DFT results

Formula & Space group & Theory & Result \\
\hline
SnAg$_2$Y$_3$ & Cmmm, no. 65 & r²SCAN & interband part of Im ε(ω) at a photon energy of 0.5 eV 46; interband part of Im ε(ω) at a photon energy of 0.75 eV 26; interband part of Im ε(ω) at a photon energy of 1 eV 16; interband part of Im ε(ω) at a photon energy of 1.25 eV 16; interband part of Im ε(ω) at a photon energy of 1.5 eV 17; interband part of Im ε(ω) at a photon energy of 2 eV 15 \\
Al$_2$V$_5$C$_3$ & R$\bar{3}$m, no. 166 & r²SCAN & interband part of Im ε(ω) at a photon energy of 0.5 eV 52; interband part of Im ε(ω) at a photon energy of 0.75 eV 30; interband part of Im ε(ω) at a photon energy of 1 eV 24; interband part of Im ε(ω) at a photon energy of 1.25 eV 20; interband part of Im ε(ω) at a photon energy of 1.5 eV 22; interband part of Im ε(ω) at a photon energy of 2 eV 17 \\
Ag$_4$SbS$_5$ & I4/m, no. 87 & r²SCAN & interband part of Im ε(ω) at a photon energy of 3 eV 5.7; interband part of Im ε(ω) at a photon energy of 5 eV 9.2 \\
Ni$_4$Y$_2$As$_3$P & P$\bar{4}$m2, no. 115 & r²SCAN & interband part of Im ε(ω) at a photon energy of 0.5 eV 46; interband part of Im ε(ω) at a photon energy of 0.75 eV 45; interband part of Im ε(ω) at a photon energy of 1 eV 41; interband part of Im ε(ω) at a photon energy of 1.25 eV 21; interband part of Im ε(ω) at a photon energy of 1.5 eV 18; interband part of Im ε(ω) at a photon energy of 2 eV 17 \\
W2MoNiB3 & Cmcm & r²SCAN & interband part of Im ε(ω) at a photon energy of 3 eV 16; interband part of Im ε(ω) at a photon energy of 5 eV 14 \\
NiTiB$_3$ & Cmcm, no. 63 & r²SCAN & interband part of Im ε(ω) at a photon energy of 0.5 eV 40; interband part of Im ε(ω) at a photon energy of 0.75 eV 29; interband part of Im ε(ω) at a photon energy of 1 eV 24; interband part of Im ε(ω) at a photon energy of 1.25 eV 22; interband part of Im ε(ω) at a photon energy of 1.5 eV 25; interband part of Im ε(ω) at a photon energy of 2 eV 23 \\
Sc3Pd3In2Sn & Amm2 & r²SCAN & interband part of Im ε(ω) at a photon energy of 0.5 eV 16; interband part of Im ε(ω) at a photon energy of 0.75 eV 12; interband part of Im ε(ω) at a photon energy of 1 eV 28; interband part of Im ε(ω) at a photon energy of 1.25 eV 29; interband part of Im ε(ω) at a photon energy of 1.5 eV 33; interband part of Im ε(ω) at a photon energy of 2 eV 23 \\
Y2Ni4Zn5 & Fmmm & r²SCAN & interband part of Im ε(ω) at a photon energy of 3 eV 13; interband part of Im ε(ω) at a photon energy of 5 eV 5.3 \\
AuScY & Pnma, no. 62 & r²SCAN & interband part of Im ε(ω) at a photon energy of 3 eV 9.3; interband part of Im ε(ω) at a photon energy of 5 eV 5.5 \\
Ga$_2$WTa$_2$ & P4/mbm, no. 127 & r²SCAN & interband part of Im ε(ω) at a photon energy of 3 eV 17; interband part of Im ε(ω) at a photon energy of 5 eV 10 \\
AlGaRuCo & F$\bar{4}$3m, no. 216 & r²SCAN & interband part of Im ε(ω) at a photon energy of 0.5 eV 35; interband part of Im ε(ω) at a photon energy of 0.75 eV 29; interband part of Im ε(ω) at a photon energy of 1 eV 18; interband part of Im ε(ω) at a photon energy of 1.25 eV 18; interband part of Im ε(ω) at a photon energy of 1.5 eV 17; interband part of Im ε(ω) at a photon energy of 2 eV 18 \\
Ni$_2$MgSi & P6$_3$/mmc, no. 194 & r²SCAN & interband part of Im ε(ω) at a photon energy of 0.5 eV 40; interband part of Im ε(ω) at a photon energy of 0.75 eV 24; interband part of Im ε(ω) at a photon energy of 1 eV 12; interband part of Im ε(ω) at a photon energy of 1.25 eV 9.8; interband part of Im ε(ω) at a photon energy of 1.5 eV 13; interband part of Im ε(ω) at a photon energy of 2 eV 16 \\
Be$_{13}$Ce & Fm$\bar{3}$c, no. 226 & r²SCAN & interband part of Im ε(ω) at a photon energy of 3 eV 14; interband part of Im ε(ω) at a photon energy of 5 eV 12 \\
Au$_6$Ag$_6$Ca & Immm, no. 71 & r²SCAN & interband part of Im ε(ω) at a photon energy of 3 eV 5.4; interband part of Im ε(ω) at a photon energy of 5 eV 4.8 \\
IrFe$_5$ & Cmmm, no. 65 & r²SCAN & interband part of Im ε(ω) at a photon energy of 3 eV 16; interband part of Im ε(ω) at a photon energy of 5 eV 6.9 \\
Mg4PtAu & R-3m & r²SCAN & interband part of Im ε(ω) at a photon energy of 3 eV 4.1; interband part of Im ε(ω) at a photon energy of 5 eV 2.8 \\
La2ThRe2N6 & I4/mmm & r²SCAN & interband part of Im ε(ω) at a photon energy of 0.5 eV 15; interband part of Im ε(ω) at a photon energy of 0.75 eV 7.6; interband part of Im ε(ω) at a photon energy of 1 eV 5.8; interband part of Im ε(ω) at a photon energy of 1.25 eV 7.8; interband part of Im ε(ω) at a photon energy of 1.5 eV 11; interband part of Im ε(ω) at a photon energy of 2 eV 4.4 \\
In$_2$RuMgBa & P4/mmm, no. 123 & r²SCAN & interband part of Im ε(ω) at a photon energy of 3 eV 12; interband part of Im ε(ω) at a photon energy of 5 eV 5.8 \\
Au$_3$RuNb$_{12}$ & Pmmm, no. 47 & r²SCAN & interband part of Im ε(ω) at a photon energy of 0.5 eV 137; interband part of Im ε(ω) at a photon energy of 0.75 eV 91; interband part of Im ε(ω) at a photon energy of 1 eV 66; interband part of Im ε(ω) at a photon energy of 1.25 eV 53; interband part of Im ε(ω) at a photon energy of 1.5 eV 44; interband part of Im ε(ω) at a photon energy of 2 eV 34 \\
Ga$_2$CaSrN$_2$ & P4mm, no. 99 & r²SCAN & interband part of Im ε(ω) at a photon energy of 0.5 eV 0.07; interband part of Im ε(ω) at a photon energy of 0.75 eV 3.4; interband part of Im ε(ω) at a photon energy of 1 eV 17; interband part of Im ε(ω) at a photon energy of 1.25 eV 13; interband part of Im ε(ω) at a photon energy of 1.5 eV 6.3; interband part of Im ε(ω) at a photon energy of 2 eV 5.7 \\
Mg2Pd6H & Fm-3m & r²SCAN & interband part of Im ε(ω) at a photon energy of 3 eV 11; interband part of Im ε(ω) at a photon energy of 5 eV 3.8 \\
Au$_3$Ca$_2$Si & Pmm2, no. 25 & r²SCAN & interband part of Im ε(ω) at a photon energy of 0.5 eV 17; interband part of Im ε(ω) at a photon energy of 0.75 eV 14; interband part of Im ε(ω) at a photon energy of 1 eV 22; interband part of Im ε(ω) at a photon energy of 1.25 eV 28; interband part of Im ε(ω) at a photon energy of 1.5 eV 20; interband part of Im ε(ω) at a photon energy of 2 eV 10 \\
InAg$_2$TeSe$_4$ & I$\bar{4}$m2, no. 119 & r²SCAN & interband part of Im ε(ω) at a photon energy of 0.5 eV 12; interband part of Im ε(ω) at a photon energy of 0.75 eV 24; interband part of Im ε(ω) at a photon energy of 1 eV 21; interband part of Im ε(ω) at a photon energy of 1.25 eV 17; interband part of Im ε(ω) at a photon energy of 1.5 eV 17; interband part of Im ε(ω) at a photon energy of 2 eV 15 \\
Pt$_5$PdB$_3$ & C2/m, no. 12 & r²SCAN & interband part of Im ε(ω) at a photon energy of 3 eV 11; interband part of Im ε(ω) at a photon energy of 5 eV 11 \\
AuRh2Se4 & Fd-3m & r²SCAN & interband part of Im ε(ω) at a photon energy of 3 eV 12; interband part of Im ε(ω) at a photon energy of 5 eV 6.2 \\
NpPo & R$\bar{3}$m, no. 166 & r2SCAN+rVV10 & interband part of Im ε(ω) at a photon energy of 3 eV 4.8; interband part of Im ε(ω) at a photon energy of 5 eV 10 \\
Li3N-type Na$_3$N & - & r²SCAN & interband part of Im ε(ω) at a photon energy of 3 eV 8.0; interband part of Im ε(ω) at a photon energy of 5 eV 1.4 \\
NpSiH & Cmcm, no. 63 & r²SCAN & interband part of Im ε(ω) at a photon energy of 3 eV 14; interband part of Im ε(ω) at a photon energy of 5 eV 8.2 \\
Ba2Au6GeSi & C2/m & r²SCAN & interband part of Im ε(ω) at a photon energy of 0.5 eV 70; interband part of Im ε(ω) at a photon energy of 0.75 eV 49; interband part of Im ε(ω) at a photon energy of 1 eV 26; interband part of Im ε(ω) at a photon energy of 1.25 eV 21; interband part of Im ε(ω) at a photon energy of 1.5 eV 19; interband part of Im ε(ω) at a photon energy of 2 eV 13 \\
Zn$_2$AuRh & P4/mmm, no. 123 & r²SCAN & interband part of Im ε(ω) at a photon energy of 0.5 eV 35; interband part of Im ε(ω) at a photon energy of 0.75 eV 55; interband part of Im ε(ω) at a photon energy of 1 eV 34; interband part of Im ε(ω) at a photon energy of 1.25 eV 28; interband part of Im ε(ω) at a photon energy of 1.5 eV 25; interband part of Im ε(ω) at a photon energy of 2 eV 15 \\
Sr2Au4In5 & Immm & r²SCAN & interband part of Im ε(ω) at a photon energy of 0.5 eV 101; interband part of Im ε(ω) at a photon energy of 0.75 eV 79; interband part of Im ε(ω) at a photon energy of 1 eV 50; interband part of Im ε(ω) at a photon energy of 1.25 eV 36; interband part of Im ε(ω) at a photon energy of 1.5 eV 28; interband part of Im ε(ω) at a photon energy of 2 eV 20 \\
Sc5TiRh6 & Cmmm & r²SCAN & interband part of Im ε(ω) at a photon energy of 0.5 eV 57; interband part of Im ε(ω) at a photon energy of 0.75 eV 40; interband part of Im ε(ω) at a photon energy of 1 eV 35; interband part of Im ε(ω) at a photon energy of 1.25 eV 25; interband part of Im ε(ω) at a photon energy of 1.5 eV 19; interband part of Im ε(ω) at a photon energy of 2 eV 12 \\